First-principles data

compound & space group & theory & elastic Debye temperature [K] \\
\hline
Hf2Nb2CN3 & No. 47 & r2SCAN meta-GGA & 588.9 \\
ZrAu2Ga & No. 139 & GGA-PBEsol & 180.7 \\
TiMo7 & No. 65 & GGA-PBEsol & 463.6 \\
Co3Ga2Ge2 & No. 71 & GGA-PBEsol & 416.0 \\
Rb4HgP2 & No. 166 & HSE06 hybrid DFT & 140.5 \\
Lu4N2TeSSe & No. 8 & PET-MAD-S 1.6 (machine-learned potential) & 267.4 \\
ordered ZnSe0.25Te0.75 & No. 156 & GGA-PBEsol & 230.8 \\
Li2Be2PAs & No. 187 & N12 & 556.5 \\
SrPtGa & No. 187 & GGA-PBEsol & 171.9 \\
CoAlSi & F-43m & GGA-PBEsol & 499.2 \\
Be4CdS5 & I-4m2 & GGA-PBEsol & 507.8 \\
NaHTe & No. 11 & GGA-PBEsol & 131.4 \\
K2SnCd2Te4 & No. 12 & HSE06 hybrid DFT & 145.8 \\
ZrCuAl2 & No. 63 & GGA-PBEsol & 424.8 \\
CaPbTi2O6 & No. 38 & GGA-PBEsol & 392.2 \\
ordered CdS0.4Te0.6 & No. 44 & GGA-PBEsol & 178.1 \\
D022 MoNi3 & No. 139 & GGA-PBEsol & 489.9 \\
Ni2AgAl3 & No. 65 & GGA-PBEsol & 418.8 \\
WRh & No. 123 & GGA-PBEsol & 437.9 \\
MoPt2Cu & P4/mmm & GGA-PBEsol & 378.2 \\
Ir2MgAl & P4/mmm & HSE06 hybrid DFT & 421.0 \\
Na4H3F & I4/mmm & GGA-PBEsol & 489.9 \\
Zr6ScGa2P3 & No. 12 & GGA-PBEsol & 296.0 \\
SrIn2Se4 & No. 97 & GGA-PBEsol & 198.6 \\
Cu2Al2S3O & No. 6 & GGA-PBEsol & 401.4 \\
In2BiSe & No. 166 & GGA-PBEsol & 161.5 \\
LiYSTe & No. 156 & GGA-PBEsol & 217.0 \\
RaS2 & No. 15 & GGA-PBEsol & 154.0 \\
SnGe2C & No. 160 & DFT-LDA & 411.7 \\
Sc2GaC & No. 160 & GGA-PBEsol & 404.3 \\
Zr2V2CN & P2/m & r²SCAN+D3(BJ) & 550.2 \\
Sn3CGe2 & I-4m2 & GGA-PBEsol & 273.6 \\